MoO(CH₃)F₃* dissociation into MoOF₃* and CH₃* on Mo(110); harmonic transition-state theory on optB88-vdW//rev-vdW-DF2 (remark: the same calculation in rev-vdW-DF2 missed its lab check on barriers); base-10 logarithm of the forward reaction rate constant in s⁻¹ at 200 °C: 10.1; base-10 logarithm of the forward reaction rate constant in s⁻¹ at 300 °C: 10.7; base-10 logarithm of the forward reaction rate constant in s⁻¹ at 400 °C: 11.1; log10 of the reverse rate coefficient in s⁻¹ per surface site at 300 °C, for unit coverages of the reacting species: 4.2